* GaIn3ScN5 [Imm2, No. 44]: HSE06 hybrid DFT electron effective mass 0.16 electron masses
* Co2Te2ClBr [Pmm2, No. 25]: r2SCAN+rVV10 largest spin moment on one atom 0.319 μB
* Cr9W4 [R-3m, No. 166]: optB88-vdW (remark: doubtful: it includes the strain energy of another functional's geometry) formation energy 0.08 eV per atom
* CuNiYMg(110) surface [F-43m, No. 216], 11.4 Å film: OFR2 density of states within about 0.2 eV of the Fermi level 0.727 states/eV per atom